Relaxed structures from a DFT study of SiH3 adsorbed on Rh(211) precovered with 1.7 acac per nm²

They can include metastable forms and reference structures, such as a clean host or a free molecule. Learned potentials proposed many of the starting structures, and made any amorphous part.

A slab (C15H24O6Rh120Si), relaxed in rev-vdW-DF2 with the first 60 atoms held:
166
Lattice="13.4753 0 0 -2.6951 13.2031 0 0 0 25" pbc="T T F"
Rh 6.738 0 6
Rh -0.27 1.32 6
Rh 6.199 2.641 6
Rh -0.808 3.961 6
Rh 5.66 5.281 6
Rh -1.347 6.601 6
Rh 5.121 7.922 6
Rh -1.887 9.242 6
Rh 4.582 10.562 6
Rh -2.426 11.883 6
Rh 2.156 0.44 6.778
Rh 8.624 1.76 6.778
Rh 1.617 3.081 6.778
Rh 8.085 4.401 6.778
Rh 1.078 5.721 6.778
Rh 7.546 7.042 6.778
Rh 0.539 8.362 6.778
Rh 7.007 9.682 6.778
Rh 0 11.002 6.778
Rh 6.468 12.323 6.778
Rh 11.05 0.88 7.556
Rh 4.043 2.2 7.556
Rh 10.511 3.521 7.556
Rh 3.504 4.841 7.556
Rh 9.972 6.161 7.556
Rh 2.965 7.482 7.556
Rh 9.433 8.802 7.556
Rh 2.426 10.122 7.556
Rh 8.894 11.443 7.556
Rh 1.887 12.763 7.556
Rh 0 0 8.334
Rh 6.468 1.32 8.334
Rh -0.539 2.641 8.334
Rh 5.929 3.961 8.334
Rh -1.078 5.281 8.334
Rh 5.39 6.601 8.334
Rh -1.617 7.922 8.334
Rh 4.851 9.242 8.334
Rh -2.156 10.562 8.334
Rh 4.312 11.883 8.334
Rh 8.894 0.44 9.112
Rh 1.887 1.76 9.112
Rh 8.355 3.081 9.112
Rh 1.347 4.401 9.112
Rh 7.816 5.721 9.112
Rh 0.808 7.042 9.112
Rh 7.277 8.362 9.112
Rh 0.27 9.682 9.112
Rh 6.738 11.002 9.112
Rh -0.269 12.323 9.112
Rh 4.312 0.88 9.89
Rh 10.78 2.2 9.89
Rh 3.773 3.521 9.89
Rh 10.241 4.841 9.89
Rh 3.234 6.161 9.89
Rh 9.702 7.482 9.89
Rh 2.695 8.802 9.89
Rh 9.163 10.122 9.89
Rh 2.156 11.443 9.89
Rh 8.624 12.763 9.89
Rh 13.192 1.317 10.645
Rh 6.174 2.634 10.646
Rh 12.648 3.959 10.643
Rh 5.632 5.284 10.639
Rh 5.107 7.915 10.647
Rh 4.564 10.558 10.643
Rh 4.015 13.192 10.641
Rh 12.102 6.601 10.653
Rh 11.57 9.236 10.65
Rh 11.023 11.879 10.653
Rh 2.134 0.43 11.415
Rh 8.594 1.759 11.405
Rh 1.605 3.081 11.408
Rh 8.052 4.396 11.409
Rh 1.051 5.72 11.401
Rh 7.52 7.04 11.43
Rh 0.521 8.362 11.396
Rh 6.997 9.669 11.414
Rh -0.034 11 11.408
Rh 6.447 12.315 11.394
Rh 11.057 0.887 12.18
Rh 4.038 2.211 12.176
Rh 10.506 3.523 12.208
Rh 3.506 4.867 12.238
Rh 9.978 6.149 12.24
Rh 2.968 7.485 12.189
Rh 9.434 8.795 12.201
Rh 2.418 10.133 12.21
Rh 8.899 11.454 12.235
Rh 1.889 12.736 12.239
Rh 13.462 0.003 13.027
Rh 6.503 1.277 13.047
Rh -0.505 2.655 12.994
Rh 5.937 3.988 13.037
Rh -1.081 5.29 13.009
Rh 5.389 6.611 13.014
Rh -1.602 7.929 13.031
Rh 4.87 9.253 12.984
Rh 11.307 10.554 13.02
Rh 4.326 11.874 13.004
Rh 8.896 0.424 13.684
Rh 1.877 1.761 13.707
Rh 8.337 3.073 13.732
Rh 1.322 4.421 13.701
Rh 7.813 5.697 13.695
Rh 0.78 7.035 13.684
Rh 0.242 9.684 13.693
Rh 6.74 11.018 13.684
Rh -0.314 12.307 13.704
Rh 7.251 8.375 13.763
Rh 10.813 2.189 14.441
Rh 2.686 8.796 14.42
Rh 4.24 0.867 14.475
Rh 3.725 3.499 14.466
Rh 10.238 4.808 14.487
Rh 9.645 7.464 14.493
Rh 9.164 10.119 14.457
Rh 2.143 11.424 14.498
Rh 8.586 12.779 14.503
Rh 3.213 6.187 14.567
Si 5.884 2.552 14.966
H 4.092 4.872 15.401
O 6.715 8.112 15.811
H 4.022 0.794 16.044
H 0.199 4.093 16.222
H 5.302 11.187 16.18
H 6.528 2.731 16.315
H -0.762 5.604 16.289
H 4.55 8.892 16.33
C 3.49 9.174 16.348
O 11.006 0.097 16.435
H 12.679 1.998 16.381
C 11.652 2.38 16.395
O 9.204 9.731 16.422
C 10.623 1.368 16.525
C 11.532 3.818 16.499
O 3.053 6.846 16.495
C 7.42 7.349 16.528
C 8.876 7.314 16.503
C 2.556 8.083 16.521
C 9.704 8.514 16.518
H -1.699 9.068 16.531
C 3.227 10.605 16.474
O 10.411 4.468 16.569
O 2.036 11.115 16.56
H 4.169 12.535 16.556
H 8.522 0.986 16.698
C -0.664 4.589 16.695
H 0.501 7.511 16.673
C 4.416 11.486 16.765
H 9.318 6.454 17.014
H 0.807 9.245 17.047
H 9.001 2.663 17.13
H 11.466 7.394 17.109
C 1.194 8.225 17.142
C 11.091 8.426 17.103
C 9.291 1.608 17.177
H 7.023 5.388 17.256
H 5.622 6.509 17.357
C 6.71 6.424 17.473
H -0.461 4.658 17.779
H 4.676 11.386 17.834
H 11.063 8.805 18.14
H 9.365 1.297 18.234
H 1.273 7.965 18.213
H 7.007 6.633 18.513

A slab (C15H24O6Rh120Si), relaxed in rev-vdW-DF2 with the first 60 atoms held:
166
Lattice="13.4753 0 0 -2.6951 13.2031 0 0 0 25" pbc="T T F"
Rh 6.738 0 6
Rh -0.27 1.32 6
Rh 6.199 2.641 6
Rh -0.808 3.961 6
Rh 5.66 5.281 6
Rh -1.347 6.601 6
Rh 5.121 7.922 6
Rh -1.887 9.242 6
Rh 4.582 10.562 6
Rh -2.426 11.883 6
Rh 2.156 0.44 6.778
Rh 8.624 1.76 6.778
Rh 1.617 3.081 6.778
Rh 8.085 4.401 6.778
Rh 1.078 5.721 6.778
Rh 7.546 7.042 6.778
Rh 0.539 8.362 6.778
Rh 7.007 9.682 6.778
Rh 0 11.002 6.778
Rh 6.468 12.323 6.778
Rh 11.05 0.88 7.556
Rh 4.043 2.2 7.556
Rh 10.511 3.521 7.556
Rh 3.504 4.841 7.556
Rh 9.972 6.161 7.556
Rh 2.965 7.482 7.556
Rh 9.433 8.802 7.556
Rh 2.426 10.122 7.556
Rh 8.894 11.443 7.556
Rh 1.887 12.763 7.556
Rh 0 0 8.334
Rh 6.468 1.32 8.334
Rh -0.539 2.641 8.334
Rh 5.929 3.961 8.334
Rh -1.078 5.281 8.334
Rh 5.39 6.601 8.334
Rh -1.617 7.922 8.334
Rh 4.851 9.242 8.334
Rh -2.156 10.562 8.334
Rh 4.312 11.883 8.334
Rh 8.894 0.44 9.112
Rh 1.887 1.76 9.112
Rh 8.355 3.081 9.112
Rh 1.347 4.401 9.112
Rh 7.816 5.721 9.112
Rh 0.808 7.042 9.112
Rh 7.277 8.362 9.112
Rh 0.27 9.682 9.112
Rh 6.738 11.002 9.112
Rh -0.269 12.323 9.112
Rh 4.312 0.88 9.89
Rh 10.78 2.2 9.89
Rh 3.773 3.521 9.89
Rh 10.241 4.841 9.89
Rh 3.234 6.161 9.89
Rh 9.702 7.482 9.89
Rh 2.695 8.802 9.89
Rh 9.163 10.122 9.89
Rh 2.156 11.443 9.89
Rh 8.624 12.763 9.89
Rh 13.191 1.317 10.645
Rh 6.175 2.635 10.638
Rh 12.648 3.959 10.641
Rh 5.633 5.287 10.634
Rh 5.107 7.917 10.647
Rh 4.564 10.559 10.646
Rh 4.017 13.191 10.635
Rh 12.102 6.601 10.652
Rh 11.569 9.235 10.65
Rh 11.023 11.879 10.653
Rh 2.129 0.429 11.415
Rh 8.592 1.76 11.405
Rh 1.603 3.083 11.403
Rh 8.053 4.397 11.408
Rh 1.048 5.721 11.399
Rh 7.521 7.041 11.429
Rh 0.519 8.361 11.397
Rh 6.994 9.669 11.415
Rh -0.034 10.994 11.406
Rh 6.448 12.315 11.394
Rh 11.057 0.887 12.179
Rh 4.04 2.199 12.167
Rh 10.507 3.524 12.207
Rh 3.502 4.874 12.224
Rh 9.979 6.149 12.241
Rh 2.967 7.484 12.189
Rh 9.432 8.795 12.201
Rh 2.42 10.126 12.212
Rh 8.898 11.453 12.234
Rh 1.891 12.73 12.229
Rh 13.466 0.001 13.03
Rh 6.507 1.285 13.032
Rh -0.512 2.656 12.99
Rh 5.935 3.999 13.021
Rh 12.394 5.288 13.008
Rh 5.388 6.614 13.012
Rh -1.607 7.926 13.03
Rh 4.865 9.254 12.989
Rh 11.309 10.556 13.021
Rh 4.335 11.873 13.004
Rh 8.895 0.425 13.684
Rh 1.866 1.756 13.706
Rh 8.332 3.076 13.734
Rh 1.324 4.415 13.698
Rh 7.811 5.7 13.695
Rh 0.777 7.033 13.684
Rh 0.235 9.685 13.693
Rh 6.74 11.018 13.685
Rh -0.308 12.309 13.705
Rh 7.25 8.376 13.764
Rh 4.264 0.896 14.449
Rh 10.807 2.188 14.44
Rh 2.673 8.786 14.421
Rh 3.728 3.488 14.451
Rh 10.236 4.807 14.488
Rh 9.646 7.466 14.493
Rh 9.164 10.12 14.455
Rh 2.176 11.412 14.54
Rh 8.587 12.779 14.501
Rh 3.218 6.171 14.552
Si 5.908 2.595 14.952
H 2.636 12.996 15.183
H 4.107 4.866 15.378
O 6.715 8.104 15.813
H 0.154 4.123 16.22
H 5.25 11.19 16.23
H 6.536 2.737 16.313
H -0.826 5.621 16.293
H 4.533 8.817 16.339
O 11.011 0.092 16.434
H 12.66 2.013 16.388
C 11.629 2.382 16.398
C 3.474 9.103 16.359
O 9.186 9.742 16.422
C 10.612 1.357 16.523
C 11.49 3.82 16.497
O 3.028 6.779 16.488
C 7.427 7.337 16.52
C 8.883 7.324 16.506
C 2.537 8.015 16.524
C 9.698 8.531 16.522
H -1.71 9.102 16.528
C 3.207 10.525 16.545
O 10.36 4.455 16.571
O 2.013 11.017 16.618
H 8.515 0.948 16.677
C -0.715 4.606 16.696
H 0.481 7.445 16.656
C 4.396 11.384 16.901
H 4.127 12.446 16.861
H 9.333 6.466 17.016
H 8.97 2.631 17.118
H 11.471 7.431 17.117
C 1.172 8.152 17.139
C 11.086 8.458 17.105
H 0.786 9.173 17.056
C 9.272 1.579 17.165
H 7.06 5.354 17.209
H 5.637 6.447 17.315
C 6.725 6.38 17.441
H -0.512 4.674 17.78
H 4.722 11.132 17.925
H 11.056 8.844 18.139
H 9.341 1.265 18.221
H 1.245 7.875 18.206
H 7.006 6.576 18.488

A slab (C15H24O6Rh120Si), relaxed in rev-vdW-DF2 with the first 60 atoms held:
166
Lattice="13.4753 0 0 -2.6951 13.2031 0 0 0 25" pbc="T T F"
Rh 6.738 0 6
Rh -0.27 1.32 6
Rh 6.199 2.641 6
Rh -0.808 3.961 6
Rh 5.66 5.281 6
Rh -1.347 6.601 6
Rh 5.121 7.922 6
Rh -1.887 9.242 6
Rh 4.582 10.562 6
Rh -2.426 11.883 6
Rh 2.156 0.44 6.778
Rh 8.624 1.76 6.778
Rh 1.617 3.081 6.778
Rh 8.085 4.401 6.778
Rh 1.078 5.721 6.778
Rh 7.546 7.042 6.778
Rh 0.539 8.362 6.778
Rh 7.007 9.682 6.778
Rh 0 11.002 6.778
Rh 6.468 12.323 6.778
Rh 11.05 0.88 7.556
Rh 4.043 2.2 7.556
Rh 10.511 3.521 7.556
Rh 3.504 4.841 7.556
Rh 9.972 6.161 7.556
Rh 2.965 7.482 7.556
Rh 9.433 8.802 7.556
Rh 2.426 10.122 7.556
Rh 8.894 11.443 7.556
Rh 1.887 12.763 7.556
Rh 0 0 8.334
Rh 6.468 1.32 8.334
Rh -0.539 2.641 8.334
Rh 5.929 3.961 8.334
Rh -1.078 5.281 8.334
Rh 5.39 6.601 8.334
Rh -1.617 7.922 8.334
Rh 4.851 9.242 8.334
Rh -2.156 10.562 8.334
Rh 4.312 11.883 8.334
Rh 8.894 0.44 9.112
Rh 1.887 1.76 9.112
Rh 8.355 3.081 9.112
Rh 1.347 4.401 9.112
Rh 7.816 5.721 9.112
Rh 0.808 7.042 9.112
Rh 7.277 8.362 9.112
Rh 0.27 9.682 9.112
Rh 6.738 11.002 9.112
Rh -0.269 12.323 9.112
Rh 4.312 0.88 9.89
Rh 10.78 2.2 9.89
Rh 3.773 3.521 9.89
Rh 10.241 4.841 9.89
Rh 3.234 6.161 9.89
Rh 9.702 7.482 9.89
Rh 2.695 8.802 9.89
Rh 9.163 10.122 9.89
Rh 2.156 11.443 9.89
Rh 8.624 12.763 9.89
Rh 6.178 2.643 10.64
Rh 5.635 5.293 10.619
Rh 5.103 7.918 10.64
Rh 11.575 9.237 10.639
Rh 4.565 10.557 10.64
Rh 11.038 11.891 10.639
Rh 4.023 13.185 10.611
Rh 13.179 1.334 10.672
Rh 12.653 3.95 10.658
Rh 12.096 6.591 10.654
Rh 2.127 0.457 11.45
Rh 8.598 1.76 11.426
Rh 1.595 3.084 11.423
Rh 8.067 4.388 11.427
Rh 1.044 5.711 11.404
Rh 7.514 7.027 11.409
Rh 0.509 8.353 11.404
Rh 6.991 9.678 11.391
Rh -0.017 11.005 11.392
Rh 6.444 12.322 11.396
Rh 11.068 0.857 12.226
Rh 4.049 2.2 12.184
Rh 10.498 3.514 12.196
Rh 3.483 4.867 12.241
Rh 9.973 6.18 12.236
Rh 2.957 7.484 12.175
Rh 9.438 8.807 12.175
Rh 2.42 10.128 12.197
Rh 8.904 11.437 12.187
Rh 1.904 12.739 12.233
Rh 0.013 0 13
Rh 6.5 1.264 12.957
Rh 5.897 4.034 12.976
Rh 12.39 5.289 12.993
Rh 5.37 6.614 13.012
Rh -1.614 7.931 13.039
Rh 4.885 9.247 12.994
Rh -2.133 10.561 12.982
Rh 4.324 11.866 12.992
Rh -0.531 2.645 13.218
Rh 8.897 0.4 13.715
Rh 1.943 1.718 13.742
Rh 7.835 5.753 13.71
Rh 0.793 7.037 13.687
Rh 7.252 8.363 13.684
Rh 0.245 9.689 13.691
Rh 6.727 10.996 13.682
Rh -0.275 12.304 13.701
Rh 1.314 4.439 13.777
Rh 8.233 3.067 13.907
Rh 10.653 2.209 14.449
Rh 2.692 8.805 14.411
Rh 9.201 10.122 14.445
Rh 4.397 0.832 14.529
Rh 10.195 4.834 14.46
Rh 3.23 6.218 14.514
Rh 9.658 7.513 14.501
Rh 2.165 11.408 14.496
Rh 8.595 12.712 14.482
Rh 3.777 3.521 14.611
Si 5.961 2.614 14.851
C -0.376 2.73 15.396
H 7.456 2.898 15.536
H -0.196 1.673 15.649
O 1.983 2.678 15.644
C 0.881 3.513 15.661
H 5.461 1.072 15.781
H 4.842 3.762 15.852
O 11.474 4.474 15.934
C 11.79 3.167 15.97
H -1.212 12.471 15.965
H 5.251 11.264 16.145
H 11.275 9.807 16.222
H 4.552 8.928 16.328
C 3.488 9.191 16.34
C 10.299 10.304 16.272
O 3.11 6.849 16.437
O 9.464 8.083 16.43
O 9.376 12.528 16.429
C 2.58 8.075 16.497
C 9.186 9.383 16.502
C 3.208 10.621 16.483
C 10.365 11.72 16.55
H 0.507 7.509 16.627
O 2.01 11.116 16.571
H 0.083 5.213 16.723
H 4.13 12.559 16.681
C 0.891 4.478 16.822
C 4.393 11.5 16.798
H 1.853 4.996 16.903
H 7.091 9.187 16.893
C -1.779 12.293 16.916
C 1.218 8.182 17.129
H 0.844 9.211 17.092
H 11.486 1.384 17.203
C 11.295 2.464 17.226
C 7.954 9.745 17.287
H 7.747 10.821 17.25
H 0.805 0.066 17.406
H 10.222 2.659 17.374
H -1.168 11.609 17.52
H 0.724 3.9 17.751
H 4.705 11.319 17.843
H 11.831 2.897 18.091
H 1.297 7.86 18.183
H 8.103 9.437 18.337

A slab (C15H24O6Rh120Si), relaxed in rev-vdW-DF2 with the first 60 atoms held:
166
Lattice="13.4753 0 0 -2.6951 13.2031 0 0 0 25" pbc="T T F"
Rh 6.738 0 6
Rh -0.27 1.32 6
Rh 6.199 2.641 6
Rh -0.808 3.961 6
Rh 5.66 5.281 6
Rh -1.347 6.601 6
Rh 5.121 7.922 6
Rh -1.887 9.242 6
Rh 4.582 10.562 6
Rh -2.426 11.883 6
Rh 2.156 0.44 6.778
Rh 8.624 1.76 6.778
Rh 1.617 3.081 6.778
Rh 8.085 4.401 6.778
Rh 1.078 5.721 6.778
Rh 7.546 7.042 6.778
Rh 0.539 8.362 6.778
Rh 7.007 9.682 6.778
Rh 0 11.002 6.778
Rh 6.468 12.323 6.778
Rh 11.05 0.88 7.556
Rh 4.043 2.2 7.556
Rh 10.511 3.521 7.556
Rh 3.504 4.841 7.556
Rh 9.972 6.161 7.556
Rh 2.965 7.482 7.556
Rh 9.433 8.802 7.556
Rh 2.426 10.122 7.556
Rh 8.894 11.443 7.556
Rh 1.887 12.763 7.556
Rh 0 0 8.334
Rh 6.468 1.32 8.334
Rh -0.539 2.641 8.334
Rh 5.929 3.961 8.334
Rh -1.078 5.281 8.334
Rh 5.39 6.601 8.334
Rh -1.617 7.922 8.334
Rh 4.851 9.242 8.334
Rh -2.156 10.562 8.334
Rh 4.312 11.883 8.334
Rh 8.894 0.44 9.112
Rh 1.887 1.76 9.112
Rh 8.355 3.081 9.112
Rh 1.347 4.401 9.112
Rh 7.816 5.721 9.112
Rh 0.808 7.042 9.112
Rh 7.277 8.362 9.112
Rh 0.27 9.682 9.112
Rh 6.738 11.002 9.112
Rh -0.269 12.323 9.112
Rh 4.312 0.88 9.89
Rh 10.78 2.2 9.89
Rh 3.773 3.521 9.89
Rh 10.241 4.841 9.89
Rh 3.234 6.161 9.89
Rh 9.702 7.482 9.89
Rh 2.695 8.802 9.89
Rh 9.163 10.122 9.89
Rh 2.156 11.443 9.89
Rh 8.624 12.763 9.89
Rh 13.185 1.313 10.648
Rh 6.179 2.639 10.647
Rh 5.636 5.287 10.637
Rh 12.114 6.594 10.639
Rh 11.571 9.239 10.64
Rh 4.561 10.563 10.65
Rh 4.027 13.194 10.635
Rh 12.642 3.955 10.653
Rh 5.104 7.92 10.652
Rh 11.028 11.881 10.651
Rh 2.137 0.438 11.401
Rh 8.603 1.76 11.406
Rh 1.587 3.074 11.412
Rh 8.062 4.393 11.406
Rh 1.046 5.72 11.427
Rh 7.526 7.042 11.393
Rh 0.523 8.344 11.412
Rh 6.967 9.694 11.44
Rh -0.022 10.994 11.394
Rh 6.449 12.306 11.416
Rh 11.048 0.878 12.188
Rh 4.04 2.208 12.19
Rh 10.511 3.526 12.245
Rh 3.506 4.849 12.206
Rh 9.975 6.161 12.178
Rh 2.961 7.475 12.196
Rh 9.427 8.809 12.202
Rh 2.44 10.107 12.202
Rh 8.889 11.417 12.246
Rh 1.897 12.765 12.197
Rh 6.506 1.301 13.036
Rh 12.926 2.628 13.018
Rh 5.939 4.017 13.039
Rh 12.373 5.287 13.013
Rh 5.408 6.617 13.027
Rh -1.599 7.926 12.973
Rh 4.837 9.237 13.016
Rh -2.148 10.559 12.999
Rh 4.32 11.887 13.007
Rh -2.68 13.199 13.018
Rh 8.889 0.445 13.681
Rh 1.835 1.736 13.736
Rh 8.358 3.099 13.736
Rh 1.293 4.376 13.674
Rh 7.805 5.746 13.689
Rh 7.259 8.354 13.691
Rh 0.267 9.695 13.68
Rh -0.303 12.296 13.687
Rh 0.786 7.047 13.767
Rh 6.72 10.973 13.814
Rh 9.734 7.468 14.438
Rh 2.093 11.44 14.437
Rh 4.286 0.854 14.509
Rh 10.76 2.17 14.473
Rh 3.714 3.508 14.468
Rh 10.208 4.858 14.5
Rh 3.181 6.132 14.479
Rh 2.678 8.816 14.458
Rh 9.209 10.071 14.486
Rh 8.606 12.762 14.453
Si 5.906 2.603 14.945
H 2.968 1.991 15.199
H 2.254 12.815 15.542
O 0.3 6.766 15.837
O 6.024 11.336 15.825
H -0.899 9.468 16.203
H 6.564 2.764 16.294
H 11.654 7.353 16.314
H -1.887 10.961 16.322
O 10.074 5.391 16.443
C 10.614 7.696 16.363
O 2.774 8.385 16.417
C 6.498 12.375 16.379
H -0.041 1.226 16.515
O 10.816 1.78 16.46
C 1.011 5.965 16.511
C 2.465 5.966 16.508
C 9.63 6.647 16.518
C 3.289 7.171 16.486
H 5.345 7.779 16.465
C 10.446 9.131 16.48
C 7.955 12.56 16.462
C 11.378 0.592 16.587
O 9.299 9.731 16.576
H 7.563 6.132 16.712
C -1.77 9.934 16.692
H 4.538 13.177 16.716
H 8.476 11.651 16.79
H 8.599 1.13 17.032
H 2.916 5.115 17.03
H 5.104 6.074 16.965
C 4.696 7.092 17.028
C 8.254 0.089 17.1
C 12.784 0.585 17.13
H 7.926 7.86 17.076
H 0.692 3.951 17.152
H -0.778 4.98 17.196
C 8.285 6.828 17.165
H 10.511 12.777 17.169
C 0.305 4.959 17.376
H -1.564 9.969 17.778
H 4.692 7.418 18.083
H 12.763 1.004 18.151
H 8.377 6.568 18.235
H 5.571 13.013 18.17
H 0.517 5.156 18.44
